How well do first-principles methods describe NaPrO2 (I41/amd)?

Lattice constant c. Calculations give 10.72 Å with PBEsol. Measurements give 10.966 Å (tetragonal α-LiFeO2 structure) and 10.961 Å (α-LiFeO2 type).

Lattice constant a. Calculations give 4.706 Å with PBEsol. In the lab it is 4.762 Å (α-LiFeO2 type).